First-principles data

ordered BiSbSe₁.₅TeS₀.₅ in Cm was studied in PBE+D3(BJ), where its mixing energy relative to Bi₂Sb₂Se₃Te₃ and Bi₂Sb₂Se₃S₃ in the Cm structure equals 9.705 meV atom⁻¹.